Computed values

DFT-PBEsol gives orthorhombic intermetallic MgZr3 (Cmcm, orthorhombic) a phonon-limited resistivity at 300 K of 105.4 μΩ cm. DFT (r2SCAN) predicts that BaCuGa3 (I4mm) has a phonon-limited resistivity at 300 K of 23.7 μΩ cm.